Computed values

model SiOCH: methylated a-SiO₂, 2.8 Si-CH₃ nm⁻², 1.4 OH nm⁻², reaction Ru(tmm)(CO)3 → Ru(tmm)(CO)2* + CO (Ru(tmm)(CO)3 = tricarbonyl(trimethylenemethane)ruthenium) at a full inhibitor layer of octylphosphonic acid (bound by OctPO3H2 + OH* → PC8H18O3* + H2O; 0.7 per nm²), 10 Pa gas pressure, 1.45 nm² cell; transition-state theory on optB88-vdW//r²SCAN+rVV10 (remark: not checked against measurements; a spectator ligand has slipped on or left its metal; from a constrained structure, not a true saddle; one patch of a glass that a learned potential made; the constraint may raise the top; the slab may have a lower form; the true top may be higher; with estimated vibrations); log k (base 10, k in s⁻¹) for the surface reaction from the adsorbed state at 250 °C: -8.9